compound  space group  case  theory  result
Al7PAs6  R3m  -  HSE03  calculated minimum direct band gap 2.651 eV
rhombohedral potassium niobium oxide  R3m  -2% biaxial strain in the (10-10) plane  GW (G₀W₀@LDA)  calculated band-gap energy 3.11 eV
Ca3CePd4  P4/mmm  -  SOGGA  volume 21.1 Å^3/atom
Ni3Pd2Cu  P-3m1  at 3 GPa  vdW-DF-C09  volume 12.0 Å^3/atom